Simulation summary

CuSc2O4 (C2/c, No. 15) by r2SCAN+rVV10 => calculated least direct gap 1.69 eV
MnCoNi3Be2Si (P-4m2, No. 115) by r2SCAN meta-GGA => density 6.98 g/cm³, energy above competing phases 47 meV/atom, cohesive energy 4.71 eV/atom, states at Fermi level 0.31 per eV per atom
Be3(BO3)(CO3)(OH) (P21) by HSE06 hybrid DFT => volume 10.8 Å³ per atom
FeBSe3 (C2/m, No. 12) by r2SCAN+rVV10 (remark: the magnetic order is undecided) => largest atomic moment 1.96 μB, magnetisation 0.00 T, size of the spin polarisation at Fermi level 0.00 %, lead of parallel spins over the best other order -2 meV per magnetic atom
Ti2RuO7 (P21/c, No. 14) by r2SCAN+rVV10 => volume 10.6 Å³ per atom
A15 Nb3Al (Pm-3n), (100) surface by r2SCAN meta-GGA => surface energy 2.22 J/m²
NiAlSb (P3m1, No. 156) by r2SCAN+rVV10 => calculated band gap 0.00 eV
AgHgGa3Sb4 (P-43m, No. 215), start: HSE06 by G₀W₀@HSE06 with spin-orbit coupling => margin of the class by G0W0 0.74 eV, inversion energy by G0W0 (negative if inverted) -1.27 eV, lasting inversion energy by G0W0 -0.74 eV